First-principles data

According to PET-OMAD-S (machine-learned potential), BaCaPd2Al4 in Amm2 has a volume per atom of 21.9 Å³/atom.
At the DFT (LDA) level, CrGe4 in Im-3m, cubic shows a lowest optical phonon frequency at Γ (imaginary shown as negative) of -34.86 cm^-1.
At the hybrid DFT (HSE06) level, Cu2ZnSiSe2Te2 in Fmm2, orthorhombic shows a lowest optical phonon frequency at Γ (imaginary shown as negative) of 56.88 cm^-1.
At the SOGGA level, Cu3Al5 in Cmm2 shows a volume per atom of 13.9 Å³/atom.